Calculated properties

- amorphous In2O3, O atom (neighbours In at 2.16 Å (which has 5 O), In at 2.20 Å (5 O), In at 2.22 Å (5 O), In at 2.28 Å (6 O); 2.6 Å from the defect) at an O vacancy (charge +2; the missing O was bonded to 3 In; nearest metals In at 2.2 Å, In at 2.6 Å, In at 2.7 Å, In at 3.4 Å and In at 3.7 Å), 1 eV broadening, energy scale calibrated to ZnO's measured peak: LAK with a full core hole on r2SCAN geometries (remark: not checked against measurements; a learned potential made the glass; includes a lasting rearrangement of the glass) O K-edge XANES peak height (absolute cross section, peak 1 of 3) 0.96 Mb, cross section at the 2nd of 3 maxima in the O K-edge NEXAFS 0.55 Mb, O K-edge XANES peak cross-section (peak 3 of 3) 0.61 Mb
- a-InGaZnO4 (cooling rate 270 K/ps), O atom (neighbours Ga at 1.87 Å (which has 4 O), In at 2.14 Å (6 O), In at 2.25 Å (6 O), In at 2.33 Å (6 O)), melt-quench model no. 3, without defects, 1 eV smearing, energy calibration from the experimental ZnO peak position: r2SCAN with half a core hole (remark: not checked against measurements; a learned potential made the glass) O K-edge XANES peak height (absolute cross section, peak 1 of 3) 1.10 Mb, cross section at the 2nd of 3 maxima in the O K-edge NEXAFS 1.50 Mb, O K-edge XANES peak cross-section (peak 3 of 3) 0.38 Mb
- In-Ga-O in the amorphous phase (In:Ga at. ratio 1:1), O atom (neighbours Ga at 1.84 Å (which has 4 O), In at 2.02 Å (4 O), In at 2.25 Å (5 O)), melt-quench model no. 4, without defects, 1 eV smearing, energy calibration from the experimental ZnO peak position: r2SCAN with a full core hole (remark: not checked against measurements; a learned potential made the glass) O K-edge XANES peak height (absolute cross section, peak 1 of 4) 0.97 Mb, cross section at the 2nd of 4 maxima in the O K-edge NEXAFS 0.78 Mb, O K-edge XANES peak cross-section (peak 3 of 4) 0.52 Mb, photoabsorption cross-section σ at O K-edge peak 4 of 4 0.48 Mb
- amorphous indium gallium zinc oxide with an atomic ratio of In:Ga:Zn = 3:1:2, O atom (neighbours Ga at 1.82 Å (which has 4 O), Ga at 1.84 Å (4 O), In at 2.27 Å (6 O)), melt-quench model no. 4, without defects, 1 eV smearing, energy calibration from the experimental ZnO peak position: r2SCAN with a full core hole (remark: not checked against measurements; a learned potential made the glass) O K-edge XANES peak height (absolute cross section, peak 1 of 2) 1.35 Mb, cross section at the 2nd of 2 maxima in the O K-edge NEXAFS 0.49 Mb
- In-Zn-O in the amorphous phase (In:Zn at. ratio 1:3), O atom (neighbours Zn at 1.95 Å (which has 4 O), Zn at 2.12 Å (4 O), In at 2.13 Å (5 O), In at 2.15 Å (5 O)), melt-quench model no. 3, without defects, 1 eV smearing, energy calibration from the experimental ZnO peak position: r2SCAN with half a core hole (remark: not checked against measurements; a learned potential made the glass) O K-edge XANES peak height (absolute cross section, peak 1 of 3) 0.97 Mb, cross section at the 2nd of 3 maxima in the O K-edge NEXAFS 1.18 Mb, O K-edge XANES peak cross-section (peak 3 of 3) 0.47 Mb
- amorphous indium gallium zinc oxide with an atomic ratio of In:Ga:Zn = 1:3:2, O atom (neighbours Ga at 1.87 Å (which has 5 O), Ga at 1.90 Å (4 O), Zn at 1.98 Å (4 O); 3.96 Å from the defect) at an O vacancy (charge +2; the missing O was bonded to 1 In, 1 Ga and 1 Zn; nearest metals In at 2.2 Å, Ga at 2.5 Å, Zn at 2.7 Å, Zn at 3.0 Å and Ga at 3.8 Å), 1 eV smearing, energy calibration from the experimental ZnO peak position: LAK with a full core hole on r2SCAN geometries (remark: not checked against measurements; a learned potential made the glass; includes a lasting rearrangement of the glass) O K-edge XANES peak height (absolute cross section, peak 1 of 2) 1.28 Mb, cross section at the 2nd of 2 maxima in the O K-edge NEXAFS 0.60 Mb
- amorphous indium gallium zinc oxide with an atomic ratio of In:Ga:Zn = 1:1:2, mean spectrum of 32 random O atoms, non-defective, convolved with a 1 eV broadening function, energies calibrated using the peak observed for ZnO: r2SCAN with half a core hole (remark: not checked against measurements; a learned potential made the glass) O K-edge peak absorption cross section (single peak) 1.00 Mb
- amorphous indium gallium zinc oxide with an atomic ratio of In:Ga:Zn = 1:2:1, mean spectrum of 32 random O atoms, non-defective, convolved with a 1 eV broadening function, energies calibrated using the peak observed for ZnO: LAK with a full core hole on r2SCAN geometries (remark: not checked against measurements; a learned potential made the glass) O K-edge peak absorption cross section (single peak) 0.95 Mb
- amorphous indium gallium zinc oxide with an atomic ratio of In:Ga:Zn = 2:1:2, O atom (of a hydroxyl; neighbours Zn at 1.94 Å (which has 4 O), In at 2.06 Å (5 O); H at 0.979 Å; 0.98 Å from the defect) at interstitial H (charge +1; as a hydroxyl; nearest metals Zn at 2.5 Å, Zn at 2.5 Å, Zn at 2.5 Å, In at 2.6 Å and In at 2.7 Å), 1 eV smearing, energy calibration from the experimental ZnO peak position: r2SCAN with a full core hole (remark: not checked against measurements; a learned potential made the glass; the structure isn't a minimum in HSE06) O K-edge XANES peak height (absolute cross section, peak 1 of 3) 1.08 Mb, cross section at the 2nd of 3 maxima in the O K-edge NEXAFS 0.99 Mb, O K-edge XANES peak cross-section (peak 3 of 3) 0.69 Mb
- Ga2O3 with an amorphous structure, O atom (neighbours Ga at 1.85 Å (which has 4 O), Ga at 1.85 Å (5 O), Ga at 2.08 Å (6 O)), melt-quench model no. 1, without defects, 1 eV smearing, energy calibration from the experimental ZnO peak position: r2SCAN with half a core hole (remark: not checked against measurements; a learned potential made the glass) O K-edge XANES peak height (absolute cross section, peak 1 of 2) 1.52 Mb, cross section at the 2nd of 2 maxima in the O K-edge NEXAFS 0.88 Mb
- amorphous In-Ga-Zn oxide (In:Ga:Zn = 4:1:1), O atom (of a hydroxyl; neighbours In at 2.07 Å (which has 5 O), In at 2.16 Å (6 O); H at 0.999 Å; 1.0 Å from the defect) at interstitial H (charge +1; as a hydroxyl; nearest metals In at 2.7 Å, In at 2.8 Å, In at 2.9 Å, In at 3.0 Å and In at 3.1 Å), 1 eV broadening, energy scale calibrated to ZnO's measured peak: r2SCAN with a full core hole (remark: not checked against measurements; a learned potential made the glass; includes a lasting rearrangement of the glass) O K-edge XANES peak height (absolute cross section, peak 1 of 2) 0.84 Mb, cross section at the 2nd of 2 maxima in the O K-edge NEXAFS 1.19 Mb
- amorphous In-Ga-Zn oxide (In:Ga:Zn = 1:3:6), O atom (neighbours Zn at 1.97 Å (which has 4 O), Zn at 2.08 Å (4 O), In at 2.11 Å (5 O)), defect-free, quenched sample 3, 1 eV broadening, energy scale calibrated to ZnO's measured peak: r2SCAN with half a core hole (remark: not checked against measurements; a learned potential made the glass) O K-edge XANES peak height (absolute cross section, peak 1 of 5) 1.09 Mb, cross section at the 2nd of 5 maxima in the O K-edge NEXAFS 0.73 Mb, O K-edge XANES peak cross-section (peak 3 of 5) 0.74 Mb, photoabsorption cross-section σ at O K-edge peak 4 of 5 0.70 Mb, photoabsorption cross-section σ at O K-edge peak 5 of 5 0.65 Mb
- amorphous indium gallium zinc oxide with an atomic ratio of In:Ga:Zn = 2:2:1, O atom (neighbours Ga at 1.84 Å (which has 4 O), Ga at 1.90 Å (5 O), In at 2.34 Å (6 O)), melt-quench model no. 1, without defects, 1 eV smearing, energy calibration from the experimental ZnO peak position: r2SCAN with a full core hole (remark: not checked against measurements; a learned potential made the glass) O K-edge XANES peak height (absolute cross section, peak 1 of 2) 1.13 Mb, cross section at the 2nd of 2 maxima in the O K-edge NEXAFS 1.04 Mb
- amorphous indium gallium zinc oxide with an atomic ratio of In:Ga:Zn = 1:1:4, O atom (neighbours Ga at 1.83 Å (which has 4 O), Zn at 1.92 Å (4 O), Zn at 1.98 Å (4 O)), melt-quench model no. 2, without defects, 1 eV smearing, energy calibration from the experimental ZnO peak position: r2SCAN with a full core hole (remark: not checked against measurements; a learned potential made the glass) O K-edge XANES peak height (absolute cross section, peak 1 of 2) 1.31 Mb, cross section at the 2nd of 2 maxima in the O K-edge NEXAFS 0.92 Mb
- amorphous indium gallium zinc oxide with an atomic ratio of In:Ga:Zn = 2:1:1, O atom (neighbours In at 2.15 Å (which has 5 O), In at 2.17 Å (6 O), In at 2.18 Å (6 O), In at 2.45 Å (6 O)), melt-quench model no. 4, without defects, 1 eV smearing, energy calibration from the experimental ZnO peak position: r2SCAN with a full core hole (remark: not checked against measurements; a learned potential made the glass) O K-edge XANES peak height (absolute cross section, peak 1 of 3) 1.08 Mb, cross section at the 2nd of 3 maxima in the O K-edge NEXAFS 0.86 Mb, O K-edge XANES peak cross-section (peak 3 of 3) 0.41 Mb
- amorphous indium gallium zinc oxide with an atomic ratio of In:Ga:Zn = 10:1:1, O atom (neighbours In at 2.07 Å (which has 5 O), In at 2.14 Å (6 O), In at 2.15 Å (5 O), In at 2.19 Å (6 O)), melt-quench model no. 1, without defects, 1 eV smearing, energy calibration from the experimental ZnO peak position: LAK with a full core hole on r2SCAN geometries (remark: not checked against measurements; a learned potential made the glass) O K-edge XANES peak height (absolute cross section, peak 1 of 4) 0.95 Mb, cross section at the 2nd of 4 maxima in the O K-edge NEXAFS 0.67 Mb, O K-edge XANES peak cross-section (peak 3 of 4) 0.72 Mb, photoabsorption cross-section σ at O K-edge peak 4 of 4 0.66 Mb